First-principles data

Calculations on neutral H in an interstitial position in Zr$_3$CN$_2$ (No. 164) (supercell size: 24 atoms) with PBEsol yield a density of states within about 0.4 eV of the Fermi level of 0.281 states/eV per atom.
With PBE, we obtain for a substitutional Ga impurity at the Si site (site 2 of 2) in NbSiC$_2$ (No. 156) (25% Ga substitution) a density of states within about 0.4 eV of the Fermi level of 0.276 states/eV per atom.
With PBEsol, we obtain for CoZnPt$_2$O$_4$ (No. 10) (remark: doubtful) a density of states within about 0.4 eV of the Fermi level of 0.515 states/eV per atom.
Calculations on Ni3RuSi8 (Pm-3m) with PBEsol yield a density of states within about 0.4 eV of the Fermi level of 0.223 states/eV per atom.
With LDA, we obtain for In substituting for Sn in TiSnSe4 (P21/m) (25% In) a density of states within about 0.4 eV of the Fermi level of 0.349 states/eV per atom.
Calculations on a substitutional Nb impurity at the Ta site in TaTiCN (No. 160) (site fraction 1/7) with PBEsol yield a density of states within about 0.4 eV of the Fermi level of 0.325 states/eV per atom.
With LDA, we obtain for Cu3ZnO4 (Pmmm) a density of states within about 0.4 eV of the Fermi level of 0.653 states/eV per atom.
Calculations on MoTiN$_2$ (No. 174) with r2SCAN yield a density of states within about 0.4 eV of the Fermi level of 0.289 states/eV per atom.